Simulation summary

compound	symmetry	case	theory	remark	γ_surf [J m⁻²]
(211) AgCu4Zr surface	F-43m, No. 216	-	r²SCAN+rVV10	-	2.14
(11-1) AlMg11Ca surface	C2/m, No. 12	-	r²SCAN	-	0.75
(001) AgLiO surface	I4/mmm, No. 139	-	r²SCAN	-	0.54
rock-salt CaSe	Fm-3m	(111) surface	r²SCAN+rVV10	may be polar	2.54
(101) Ag3P2O7 surface	Imma, No. 74	-	r²SCAN	-	0.38
Ag16Zn8Si8Se31S	P1	(011) surface	r²SCAN	-	0.31
(113) ordered Ta0.5Nb0.5Al3 surface	P4/mmm, No. 123	-	r²SCAN	-	2.03
(112) TiNiSi-type CoMnSi surface	-	-	r²SCAN	-	2.07
Y2Ni9Ga	Cmmm	(201) surface	r²SCAN	-	2.09
(112) Ni2LaSbAs surface	P4/nmm, No. 129	without spin polarization	r²SCAN	-	1.05
(113) ordered AlSb0.5P0.5 surface	P-4m2, No. 115	-	r²SCAN	-	0.79
(11-20) ordered Sr0.5Ca0.5P surface	P-62m, No. 189	-	r²SCAN	-	0.78